Calculated properties

We ran r²SCAN on cubic Co7Ru (Fm-3m, no. 225) and found that its plasma energy is 5.58 eV, its RMS Fermi velocity is 4.60 ×10⁵ m/s, its ρ·λ is 8.74 ×10⁻¹⁶ Ω m² and its transport spin polarisation is 22 %.
When MgCo6As4 (P-6m2) is calculated with r²SCAN, the magnetic moment per atom is 0.00 μB/atom.